Simulation summary

Calculations on dicarbonyl(methylcyclopentadienyl)(nitrosyl)molybdenum adsorbed on a full inhibitor layer of butanethiol (bound by BuSH → C4H9S* + ½ H2; 5.9 per nm²), less one molecule per cell, on clean (110) surface of molybdenum (simulation cell cross-section 1.54 nm²) with transition-state theory on r2SCAN+rVV10 (remark: not checked against measurements; it binds more strongly between the inhibitors; with estimated vibrations) yield a log10 of the rate constant for non-dissociative desorption in s⁻¹ at 150 °C of 11.9.

Calculations on H2 adsorbed on a full inhibitor layer of methanesulfonic acid (bound by MeSO3H + NH2* → CH3SO3* + NH3; 3.4 per nm²) on amorphous Si3N4 surface with 4.3 NH2 nm⁻² and 4.3 NH nm⁻² (simulation cell cross-section 1.16 nm²) with transition-state theory on ωB97M-V//r2SCAN+rVV10 (remark: r2SCAN+rVV10 missed its lab check on layers' densities and losses; one patch of a glass that a learned potential made; the slab has a lower form) yield a log10 of the rate constant for non-dissociative desorption in s⁻¹ at 150 °C of 12.8, a log10 of the rate constant for non-dissociative desorption in s⁻¹ at 250 °C of 12.8, a log10 of the rate constant for non-dissociative desorption in s⁻¹ at 350 °C of 12.8 and a log10 of the rate constant for non-dissociative desorption in s⁻¹ at 450 °C of 12.7.